Computed values

Calculations on Sn7C (space group Pm) (+1.8% shear strain between [001] and [010]) with DFT-LDA yield a N(E) within ~0.2 eV of EF of 0.235 states/eV per atom, a strain energy Es of 0.775 meV per atom and a shearing stress (τ) of 0.493 GPa.

Calculations on alpha-Sn (space group Fd-3m, cubic) (-1.2% biaxial strain in the (001) plane) with DFT-LDA yield a N(E) within ~0.2 eV of EF of 0.062 states/eV per atom, a strain energy Es of 1.991 meV per atom and an avg. in-plane stress (+ = tension) of -0.798 GPa.